{"compound": "amorphous In-Ga-Zn oxide (In:Ga:Zn = 3:1:2)", "system": "In atom (bonded to 6 O; 3.95 Å from the defect) at interstitial H (charge -1; as a hydroxyl; nearest metals In at 2.5 Å, In at 2.6 Å, Zn at 2.6 Å, Zn at 2.7 Å and Zn at 2.7 Å)", "method": "LAK on r2SCAN geometries", "remark": "such values missed their lab check, which had only other elements; a learned potential made the glass; metals trap two of the electrons, and in HSE06 such forms are almost never as stable as charge +1; includes a lasting rearrangement of the glass", "¹¹⁵In quadrupolar coupling constant C_Q [MHz]": -150}
{"compound": "amorphous ternary oxide containing indium and zinc in a mole ratio of 2 to 1", "system": "In atom (bonded to 5 O at 2.05 to 2.28 Å), defect-free, melt-quenched sample 4", "method": "DFT-r2SCAN", "remark": "such values missed their lab check, which had only other elements; a learned potential made the glass", "¹¹⁵In quadrupolar coupling constant C_Q [MHz]": 269, "EFG asymmetry parameter η": 0.34}
{"compound": "amorphous In-Ga-Zn oxide (In:Ga:Zn = 4:1:1)", "system": "In atom (with a share of the trapped electrons; neighbours O at 2.13, 2.19, 2.21 and 2.24 Å; nearest metal In at 2.87 Å; 4.19 Å from the defect) at interstitial H (charge -1; as a hydroxyl; nearest metals In at 2.5 Å, In at 2.5 Å, Zn at 2.5 Å, In at 2.8 Å and In at 3.0 Å)", "method": "LAK on r2SCAN geometries", "remark": "such values missed their lab check, which had only other elements; a learned potential made the glass; metals trap two of the electrons, and in HSE06 such forms are almost never as stable as charge +1; includes a lasting rearrangement of the glass; the sign means little, as η is near 1", "¹¹⁵In quadrupolar coupling constant C_Q [MHz]": 127, "EFG asymmetry parameter η": 0.90}
{"compound": "amorphous ternary oxide containing indium and zinc in a mole ratio of 5 to 1", "system": "In atom (bonded to 5 O; 4.00 Å from the defect) at an O vacancy (charge +2; the missing O was bonded to 3 In; nearest metals In at 1.9 Å, In at 2.0 Å, In at 2.2 Å, In at 3.7 Å and In at 3.9 Å)", "method": "DFT-r2SCAN", "remark": "such values missed their lab check, which had only other elements; a learned potential made the glass", "¹¹⁵In quadrupolar coupling constant C_Q [MHz]": 223, "EFG asymmetry parameter η": 0.59}
{"compound": "amorphous In-Ga-Zn oxide (In:Ga:Zn = 3:2:1)", "system": "In atom (bonded to 5 O at 2.06 to 2.32 Å) (the higher in coupling of 2 such), defect-free, quenched sample 7", "method": "DFT-r2SCAN", "remark": "such values missed their lab check, which had only other elements; a learned potential made the glass", "¹¹⁵In quadrupolar coupling constant C_Q [MHz]": 454, "EFG asymmetry parameter η": 0.38}
{"compound": "amorphous In-Ga oxide (In:Ga = 3:1)", "system": "In atom (with a share of the trapped electrons; neighbours O at 2.14, 2.22, 2.24, 2.24 and 2.26 Å; nearest metal Ga at 3.15 Å; 1.98 Å from the defect) at an O vacancy (charge 0; the missing O was bonded to 3 In and 1 Ga; nearest metals Ga at 1.6 Å, In at 2.0 Å, In at 2.3 Å, In at 2.7 Å and Ga at 3.4 Å)", "method": "DFT-r2SCAN", "remark": "such values missed their lab check, which had only other elements; a learned potential made the glass; it may ionize in a larger cell; the sign means little, as η is near 1", "¹¹⁵In quadrupolar coupling constant C_Q [MHz]": 87, "EFG asymmetry parameter η": 1}
{"compound": "amorphous ternary oxide containing indium and gallium in a mole ratio of 1 to 1", "system": "In atom (bonded to 6 O; 3.47 Å from the defect) at an O vacancy holding one H (charge -1; as H on metal; the missing O was bonded to 1 In and 2 Ga; nearest metals Ga at 2.0 Å, Ga at 2.2 Å, In at 2.3 Å, In at 2.8 Å and In at 3.5 Å)", "method": "DFT-r2SCAN", "remark": "such values missed their lab check, which had only other elements; a learned potential made the glass; metals trap two of the electrons, and in HSE06 such forms are almost never as stable as charge +1; includes a lasting rearrangement of the glass", "¹¹⁵In quadrupolar coupling constant C_Q [MHz]": -220, "EFG asymmetry parameter η": 0.87}
{"compound": "amorphous In-Ga-Zn-O (In:Ga:Zn = 2:3:1)", "system": "In atom (bonded to 5 O; to 4 O without the defect; 2.59 Å from the defect) at interstitial H (charge +1; as a hydroxyl; nearest metals Ga at 2.5 Å, In at 2.6 Å, In at 2.6 Å, In at 2.8 Å and Zn at 3.2 Å)", "method": "HSE06 on r2SCAN geometries", "remark": "such values missed their lab check, which had only other elements; a learned potential made the glass; includes a lasting rearrangement of the glass", "¹¹⁵In quadrupolar coupling constant C_Q [MHz]": -361}
{"compound": "amorphous In-Ga-Zn oxide (In:Ga:Zn = 5:1:6)", "system": "In atom (bonded to 5 O; 3.92 Å from the defect) at an O vacancy (charge +2; the missing O was bonded to 2 In and 2 Zn; nearest metals Zn at 2.1 Å, In at 2.2 Å, In at 2.6 Å, Zn at 2.8 Å and Zn at 3.1 Å)", "method": "LAK on r2SCAN geometries", "remark": "such values missed their lab check, which had only other elements; a learned potential made the glass", "¹¹⁵In quadrupolar coupling constant C_Q [MHz]": -120}
{"compound": "amorphous In-Ga-Zn-O (In:Ga:Zn = 2:1:2)", "system": "In atom (bonded to 5 O; 3.41 Å from the defect) at an O vacancy (charge 0; the missing O was bonded to 2 Ga and 1 Zn; nearest metals Ga at 1.3 Å, Zn at 1.9 Å, Ga at 2.7 Å, Zn at 2.8 Å and In at 3.4 Å)", "method": "DFT-r2SCAN", "remark": "such values missed their lab check, which had only other elements; a learned potential made the glass; includes a lasting rearrangement of the glass", "¹¹⁵In quadrupolar coupling constant C_Q [MHz]": 127, "EFG asymmetry parameter η": 0.36}
{"compound": "amorphous In-Ga-Zn oxide (In:Ga:Zn = 1:2:1)", "system": "In atom (bonded to 5 O at 2.01 to 2.27 Å), defect-free, quenched sample 6", "method": "HSE06 on r2SCAN geometries", "remark": "such values missed their lab check, which had only other elements; a learned potential made the glass", "¹¹⁵In quadrupolar coupling constant C_Q [MHz]": -164}
{"compound": "amorphous ternary oxide containing indium and zinc in a mole ratio of 1 to 2", "system": "In atom (bonded to 5 O; 3.14 Å from the defect) at interstitial H (charge -1; as a hydroxyl; nearest metals Zn at 2.4 Å, Zn at 2.5 Å, In at 2.9 Å, Zn at 3.0 Å and In at 3.1 Å)", "method": "DFT-r2SCAN", "remark": "such values missed their lab check, which had only other elements; a learned potential made the glass; it may ionize in a larger cell; metals trap two of the electrons, and in HSE06 such forms are almost never as stable as charge +1; includes a lasting rearrangement of the glass", "¹¹⁵In quadrupolar coupling constant C_Q [MHz]": 244, "EFG asymmetry parameter η": 0.52}